Task: estimate the DD-PBE0 on HSE06 geometries result for an Ag substitutional on Si in 3C-SiC (3C polytype, charge -2, spin 1/2, about C3v symmetry, nucleus: Si with 4 C at 1.84 to 1.91 Å, 1.84 Å from the atom with the most spin, mean of 3 alike) (remark: the isotropic part lacks core polarization).
Answer: ²⁹Si a<sub>iso</sub> 19.9 MHz and axial spin-dipolar term b of the ²⁹Si A-tensor (A∥ = a<sub>iso</sub> + 2b) 0.15 MHz

Task: estimate the PBEsol on HSE06 geometries result for the Cu–Ge complex (Cu<sub>i</sub>–Ge<sub>Si</sub>) in diamond cubic Si (charge 0, spin 1/2, about C2v symmetry, nucleus: Si with 4 Si at 2.35 to 2.36 Å, 4.8 Å from the atom with the most spin, mean of 2 alike) (remark: probably depends on the cell's size; the isotropic part lacks core polarization).
Answer: ²⁹Si a<sub>iso</sub> -53.4 MHz and axial spin-dipolar term b of the ²⁹Si A-tensor (A∥ = a<sub>iso</sub> + 2b) -1.60 MHz

Task: estimate the DD-PBE0 on HSE06 geometries result for B on Si's site next to P on Si's site in HfSiO4 (I41/amd) (charge +1, spin 1/2, about Cs symmetry, nucleus: Si with 4 O at 1.62 to 1.63 Å, 3.22 Å from the atom with the most spin) (remark: the isotropic part lacks core polarization).
Answer: ²⁹Si a<sub>iso</sub> 0.76 MHz and axial spin-dipolar term b of the ²⁹Si A-tensor (A∥ = a<sub>iso</sub> + 2b) -0.37 MHz

Q: What does HSE06 give for the Si–Ge complex (Si<sub>La</sub>–Ge<sub>La</sub>) in A-La<sub>2</sub>O<sub>3</sub> (charge +1, spin 1/2, about C1 symmetry, nucleus: Si with 4 O at 1.64 to 1.67 Å and 2 La at 3.24 to 3.25 Å, part of the defect, 3.73 Å from the atom with the most spin) (remark: this charge is never the stable one; the isotropic part lacks core polarization)?
A: The ²⁹Si a<sub>iso</sub> is -0.29 MHz and the axial spin-dipolar term b of the ²⁹Si A-tensor (A∥ = a<sub>iso</sub> + 2b) is -0.35 MHz.

Q: What does r2SCAN on HSE06 geometries give for the Sn–Al complex (Sn<sub>Si</sub>–Al<sub>Si</sub>) in alpha-quartz SiO<sub>2</sub> (P3<sub>2</sub>21, no. 154) (charge +1, spin 1, about C1 symmetry, nucleus: Si with 4 O at 1.59 to 1.68 Å, 4.39 Å from the atom with the most spin) (remark: HSE06, which gave the structure, may spread the hole too far; the isotropic part lacks core polarization)?
A: The ²⁹Si a<sub>iso</sub> is 13.0 MHz and the axial spin-dipolar term b of the ²⁹Si A-tensor (A∥ = a<sub>iso</sub> + 2b) is -0.23 MHz.

Q: What does PBEsol on HSE06 geometries give for the vacancy–P complex (V<sub>Si</sub>–P<sub>Si</sub>) in zircon (ZrSiO<sub>4</sub>) (charge 0, spin 1/2, about Cs symmetry, nucleus: Si with 4 O at 1.62 to 1.64 Å, 3.38 Å from the atom with the most spin) (remark: the isotropic part lacks core polarization)?
A: The ²⁹Si a<sub>iso</sub> is 0.42 MHz and the axial spin-dipolar term b of the ²⁹Si A-tensor (A∥ = a<sub>iso</sub> + 2b) is -0.35 MHz.

Q: What does PBEsol on HSE06 geometries give for a Co substitutional on Si in orthorhombic Si<sub>2</sub>N<sub>2</sub>O (Cmc2<sub>1</sub>, no. 36) (charge 0, spin 5/2, about C1 symmetry, nucleus: Si with 1 O at 1.60 Å and 3 N at 1.72 to 1.73 Å, 3.21 Å from the atom with the most spin) (remark: the isotropic part lacks core polarization)?
A: The ²⁹Si a<sub>iso</sub> is -5.01 MHz and the axial spin-dipolar term b of the ²⁹Si A-tensor (A∥ = a<sub>iso</sub> + 2b) is -0.91 MHz.

Task: estimate the HSE06 result for the Ti–Si complex (Ti<sub>Si</sub>–Si<sub>N</sub>) in β-Si<sub>3</sub>N<sub>4</sub> (P6<sub>3</sub>/m, no. 176) (charge +3, spin 1, on the N site with 3 Si at a mean 1.74 Å, about Cs symmetry, nucleus: Si with 3 N at 1.70 to 1.75 Å, 2.71 Å from the atom with the most spin, mean of 2 alike) (remark: the isotropic part lacks core polarization).
Answer: ²⁹Si a<sub>iso</sub> -9.10 MHz and axial spin-dipolar term b of the ²⁹Si A-tensor (A∥ = a<sub>iso</sub> + 2b) -2.45 MHz

Q: What does r2SCAN on HSE06 geometries give for a Pd substitutional on Si in zinc blende SiGe (an ordered alloy, charge -1, spin 1/2, about C1 symmetry, nucleus: Si with 4 Ge at 2.40 to 2.41 Å, 3.99 Å from the atom with the most spin, mean of 2 alike) (remark: not the lowest state that a search found; the ground state is unsure; sensitive to the k-mesh; rough, as it's sensitive to the k-mesh; the isotropic part lacks core polarization)?
A: The ²⁹Si a<sub>iso</sub> is -25.3 MHz and the axial spin-dipolar term b of the ²⁹Si A-tensor (A∥ = a<sub>iso</sub> + 2b) is -2.94 MHz.